| crystal | space group | case | theory | remark | result |
|---|---|---|---|---|---|
| Ru<sub>5</sub>Al<sub>2</sub> intermetallic | R-3m | - | DFT-HSE06 | - | total magnetic moment per atom 0.82 μ_B/atom |
| BaCu<sub>2</sub>GeS<sub>4</sub> | P3<sub>1</sub>21 | - | DFT-r2SCAN | - | total (electronic + ionic) dielectric constant 10.4 |
| CaNiAu intermetallic | Imma | - | DFT-PBEsol | - | ΔE<sub>f</sub> -0.45 eV/atom |
| Cd2Zn2S3Se | Cmm2 | +3.6% uniaxial strain along [010], other dimensions held | DFT-r2SCAN | - | total (electronic + ionic) dielectric constant 9.8 |
| potassium indium chloride (KInCl<sub>3</sub>) | R3 | +1% biaxial strain in the (0001) plane | evGW0@r2SCAN | - | calculated min. direct gap 4.971 eV |
| ω-Nb | P6/mmm | -1.5% uniaxial strain along [1-100] | DFT-PBEsol | without LO-TO splitting | highest-frequency Γ mode without LO–TO splitting 203 cm-1 |
| LiGaSeS | I2<sub>1</sub>2<sub>1</sub>2<sub>1</sub> | +1.5% biaxial strain in the (001) plane, other dimensions held | DFT-HSE06 | - | calculated E<sub>gap</sub> 3.55 eV |
| lutetium palladium phosphide (LuPdP) | Amm2 | - | DFT-r2SCAN | - | mean density of states in a window of roughly ±0.4 eV centred on E<sub>F</sub> 0.333 states/eV per atom; highest Γ-point phonon frequency of the simulation cell 362.0 cm-1 |